Crystal, Symmetry, System, Theory, Remark, Result
OH-terminated amorphous SiO₂ (4.1 OH nm⁻²), -, "reaction Ru(dmbd)(CO)3 → Ru(dmbd)(CO)2* + CO (Ru(dmbd)(CO)3 = tricarbonyl(2,3-dimethylbutadiene)ruthenium) at a full inhibitor layer of butylphosphonic acid (bound by BuPO3H2 + OH* → PC4H10O3* + H2O; 3.4 per nm²), 1.45 nm² cell, gas at 10 Pa", transition-state theory on optB88-vdW//r2SCAN+rVV10, "not checked against measurements; from a constrained structure, not a true saddle; one patch of a glass that a learned potential made; the slab has a lower form; with estimated vibrations", decadic logarithm of the rate coefficient in s⁻¹ for reaction out of the adsorbed state at 250 °C -35.9
Ru₂Al₃, I4/mmm, r2SCAN structure, r2SCAN + Boltzmann transport with a constant mean free path, this method missed its lab check; so anisotropic that a polycrystal's value can lie far from the mean, "ordinary Hall coefficient for B ∥ a and ωcτ ≪ 1 at 295 K (RH < 0 for electrons) 2.93 ×10⁻¹⁰ m³/C; low-field ordinary RH (295 K, H ∥ c) 3.74 ×10⁻¹⁰ m³/C; directionally averaged low-field Hall coefficient R0 at T = 295 K 3.20 ×10⁻¹⁰ m³/C"
Sc-substituted polar orthorhombic HfO₂ with Sc on 6.25% of cation sites and 1.56% of the O sites vacant to compensate it, -, "(001) film at 0% biaxial strain, one quasi-random Hf30Sc2O63 cell, single domain, axis 1 the long one and 3 along the polarization as counted from fluorite", DFT (r2SCAN), not checked against measurements, elastic modulus C11 376 GPa; elastic modulus C22 403 GPa; elastic modulus C33 406 GPa; elastic modulus C23 132 GPa; elastic modulus C13 111 GPa; elastic modulus C12 144 GPa
"bare Cu(111) versus amorphous Si2N2O with 1.7 NH2, 3.4 OH and 3.4 NH per nm²", -, "initial uptake of HfCl4 with no inhibitor, precursor at 10 Pa", transition-state theory on optB88-vdW//r2SCAN+rVV10 (no better than guessing on published processes), "r2SCAN+rVV10 missed its lab check on sticking probabilities; first steps on ideal surfaces, not a film's selectivity; one patch of a glass that a learned potential made; the limits are for a further step that takes 1 s or no time; the slab has a lower form; this approach missed its lab check on selectivity; uptake on Si2N2O may be too high", lower bound on the base-10 logarithm of the uptake rate on Cu(111) relative to Si₂N₂O at 150 °C -8.1; lower bound on the base-10 logarithm of the uptake rate on Cu(111) relative to Si₂N₂O at 250 °C -9.6; lower bound on the base-10 logarithm of the uptake rate on Cu(111) relative to Si₂N₂O at 350 °C -10.6; upper limit of log10 of the uptake rate on Cu(111) over that on Si₂N₂O at 150 °C 0.0; upper limit of log10 of the uptake rate on Cu(111) over that on Si₂N₂O at 250 °C 0.0; upper limit of log10 of the uptake rate on Cu(111) over that on Si₂N₂O at 350 °C 0.0
"Si(111), with one H on each top Si atom", -, "etch step (*Si)SiBr3 + Br(g) → *Si• + SiBr4(g) (Br• breaking the last Si-Si back bond), 1.15 nm² cell", HSE06-D3(BJ)//r2SCAN+rVV10 with a ωB97M-V cluster correction, not checked against measurements; its electronic state is in doubt; without the halogen atom's spin-orbit coupling, "energy of reaction from the isolated reactants to the adsorbed products, without desorption -1.09 eV"
gaseous HOF⁻, -, "doublet, in loosely held pieces, anion of: hypofluorous acid", ωB97X-D3(BJ), -, O–H separation 1.102 Å; O–F separation 2.404 Å; θ(F–O–H) 0 deg
perovskite CaTiO3 with 1 Ga for Ti and 1 F for O in 8 formula units, -, "lowest arrangement found, stress-free, space group P1", DD-PBE0 on r2SCAN+rVV10 geometries, not checked against measurements, calculated band gap 4.0 eV
monoclinic ZrO2, P21/c, "Al on Zr's site next to a vacancy of O, in its lowest form at each charge", DD-r2SCAN, not checked against measurements, "min eig(Pij), elastic dipole tensor, q = -1, EF − E_VBM = 0 (positive for expansion) -15.0 eV; middle eigenvalue of the elastic dipole tensor, charge state -1, EF at the valence band maximum (positive for lattice expansion) -4.0 eV; highest elastic dipole principal value for the defect with charge -1, Fermi level at the top of the valence band (expansion positive) -1.9 eV"
gaseous Ir(acac)(C4H6), -, "C4H6: butadiene, acac: acetylacetonato", PBE0-D3(BJ), -, "molecular dipole moment 2.08 D; highest occupied molecular orbital eigenvalue, ε_HOMO -5.83 eV; calculated HOMO/LUMO gap, ΔEH-L 4.58 eV; zero-point vibrational correction 531.6 kJ/mol; S⦵(298 K) 474 J/(mol K); wavenumber of the strongest IR-active mode in the harmonic approximation 1629 cm-1"
wurtzite-structure AlN with 41.7% of its cation sites occupied by Sc, -, "(0001) film at -1% biaxial strain, one quasi-random Al28Sc20N48 cell", r2SCAN+rVV10, -, average Born dynamical charge of Al transverse to the c axis 2.66 e; mean BEC of Al along c 2.79 e; average Born dynamical charge of Sc transverse to the c axis 3.02 e; mean BEC of Sc along c 3.19 e; average Born dynamical charge of N transverse to the c axis -2.81 e; mean BEC of N along c -2.95 e
isolated neutral H–Mg atom pair, -, "lowest electronic state found, relative to the separate atoms", scalar-relativistic LDA, not checked against measurements, E_int at R = 1.2 Å 0.805 eV; E_int at R = 1.3 Å -0.218 eV; E_int at R = 1.4 Å -0.874 eV
Ru(0001) with 1 ML of H in fcc sites, -, "F atom (in CHF2; bonded to C; one of 2 alike) of reacted CF2 (turned into CHF2 (with H from the slab, on Ru)), coverage 0.99 per nm²", r2SCAN ΔSCF on r2SCAN+rVV10 geometries, "its lab check passed, but had no case like this; other products may be lower", BE(F 1s) relative to the Fermi edge with single-line experimental calibration 685.62 eV
isolated neutral Na–Ru atom pair, -, "lowest electronic state found, classical scattering by the repulsive part of the potential, by centre-of-mass energy", scalar-relativistic ωB97M-V, not checked against measurements, σm at 100 eV 3.39 Å²; σm at 300 eV 1.96 Å²; σm at 1000 eV 0.970 Å²; σm at 3000 eV 0.459 Å²
Hf(N(CH3)2)2 adsorbed on Si-terminated HfSi(210) (axes b < c < a), -, -, RPBE//rev-vdW-DF2, the same calculation in rev-vdW-DF2 missed its lab check, "E_f (vs. Hf(s), CH₄(g), NH₃(g), H₂(g)) 3.59 eV"
rutile TiO₂ supercell (8 formula units) containing 1 oxygen vacancy and 1 Mg substituting for Ti, -, "lowest arrangement found, (101) film clamped to the lattice of IrO2, space group P1, the ideal rutile cell's axes, single domain at 0 K and fixed strain", DFT (LDA), "the same calculation in r2SCAN+rVV10 missed its lab check; for one orientation of the dopants; the cell is polar, so this may be a frozen ferroelectric's response; undoped rutile TiO2 comes out much too soft", avg. static dielectric constant κ 65.1; out-of-plane static dielectric constant 71.2; static κ along the a axis 62.3; static permittivity εb 54.8; total (ionic + electronic) dielectric constant in the c direction 78.2
InGaZnO₄, P2/m, "Zn_Ga, Ga and Zn ordered in rows, charge 0, spin 1/2, about Cs symmetry, nucleus: Ga with 5 O at 1.88 to 2.00 Å, 1.94 Å from the atom with the most spin", r2SCAN on HSE06 geometries, -, ⁶⁹Ga quadrupolar coupling constant CQ 18.3 MHz; Voronoi spin population of the atom -0.009 electrons
N/Mo(100) with 2.5 N atoms nm⁻² adsorbed on the originally clean surface, -, "reaction NH3(g) → N(surface) + 3/2 H2(g), 0.79 nm² cell", r2SCAN+rVV10, this method missed its lab check; r2SCAN+rVV10's magnetism here may be an artefact, "avg. reaction energy, zero to current coverage -1.65 eV"
rutile SnO₂, -, "F_O-V_Sn pair, charge -2, spin 1/2, about C1 symmetry, nucleus: Sn with 6 O at 1.93 to 2.12 Å, 2.1 Å from the atom with the most spin", r2SCAN on HSE06 geometries, -, Voronoi spin population of the atom -0.006 electrons
a-In–Ga–Zn–O with cation ratio In:Ga:Zn = 3:1:2, -, "O atom (bonded to 2 In and 1 Zn at 1.86 to 2.12 Å), defect-free, quenched sample 3", HSE06 on r2SCAN geometries, such values missed their lab check; a learned potential made the glass, nuclear quadrupole coupling constant C_Q of ¹⁷O 4.21 MHz
dissociative electron attachment to gas-phase S(O)H yielding SO⁻ + H, -, -, ωB97M-V//ωB97X-D3(BJ), not checked against measurements, reaction threshold energy from thermochemistry at 0 K 1.38 eV
Pd₂Al₃, P3̄m1, stoichiometric crystal, r2SCAN + transition-state theory with r2SCAN vibrations, this method missed its lab check on diffusion in compounds; a lower path may exist, "Arrhenius activation energy of the basal-plane mass-transport diffusion coefficient of Al (not the tracer coefficient) at 300 °C 1.67 eV; common logarithm of the basal-plane net-transport diffusivity (not the tracer value) of aluminum in cm²/s at 100 °C -23.3; common logarithm of the basal-plane net-transport diffusivity (not the tracer value) of aluminum in cm²/s at 300 °C -15.5; common logarithm of the basal-plane net-transport diffusivity (not the tracer value) of aluminum in cm²/s at 400 °C -13.3; pre-exponential factor of the net-transport (non-tracer) diffusion coefficient of Al in the basal plane 0.2 cm²/s; activation volume for Al diffusion perpendicular to the c axis, net transport rather than tracer -0.59 atomic volumes"
reaction NbH3Cp2(g) + 8 SiH3Cl(g) → NbSi2(s) + 2 cyclo[CH(SiH3)CHCHCHCH](g) + 4 SiCl2(g) + 21/2 H2(g), -, -, ωB97M-V with measured sublimation enthalpies and rev-vdW-DF2's formation energy of the solid, this method missed its lab check, enthalpy change of the reaction at 298 K 4.28 eV
H loss from adsorbed cyclopentadienyl to give cyclo[CCHCHCHCH]* and H* on Al-terminated Al₃Ta(110), -, -, r2SCAN+rVV10//rev-vdW-DF2, the same calculation in rev-vdW-DF2 missed its lab check, "intrinsic activation energy of the surface step, from the adsorbed reactant 1.54 eV"
the reaction hfac* + HCOOH* → Hhfac* + HCOO* on Rh(211), -, "Hhfac: hexafluoroacetylacetone (enol), hfac: hexafluoroacetylacetonate", harmonic transition-state theory on RPBE//rev-vdW-DF2, -, "200 °C forward rate constant per site at unit coverages, log10(k/s⁻¹) 13.0; 300 °C forward rate constant per site at unit coverages, log10(k/s⁻¹) 13.1; 400 °C forward rate constant per site at unit coverages, log10(k/s⁻¹) 13.1; log10 of the reverse rate constant in s⁻¹ at 300 °C, per site at unit coverages 5.4"